Simulation summary

- C15 HfNi2 (Fd-3m): vdW-DF-cx D(E) averaged from about 0.2 eV below to about 0.2 eV above E$_{F}$ 0.645 states/eV per atom
- AlAsBN (R3m, No. 160): LDA (remark: doubtful: the gap is so narrow that the bands may be inverted) average electron effective mass 0.34 m_0
- H2O (P42nm), +3.6% uniaxial strain along [001]: HSE06 calculated direct band gap 7.585 eV; vs measured: unstrained H2O (ice, P63/mmc): optical gap = 7.4 eV (ultraviolet absorption edge)
- ordered Hg$_{0.25}$Zn$_{0.75}$S (Pm, No. 6): Stillinger-Weber (force field) minimum optical phonon frequency ω$_{min}$ at the Γ point (imaginary modes negative) 73.04 cm⁻¹
- TiSiO4 (P2), -1.5% biaxial strain in the (100) plane: B3LYP calculated band gap 6.01 eV
- Ag$_{3}$Au (Cmmm, No. 65), at the lattice parameters of Ag$_{3}$In: r2SCAN (remark: doubtful) average v$_{F}$ 13.60 10⁵ m/s
- ordered Sn$_{0.2}$Si$_{0.3}$Ge$_{0.5}$ (Cm, No. 8), (100) plane strained biaxially by +2.4%, remaining dimensions unchanged: PET-OMAD-S (machine-learned potential) E(ε) − E(0) 12.52 meV/atom, average in-plane stress (tensile positive) 3.305 GPa
- MoNNb (P3m1, No. 156): PBE (remark: doubtful: it includes the strain energy of another functional's geometry) ΔE$_{f}$ -0.46 eV/atom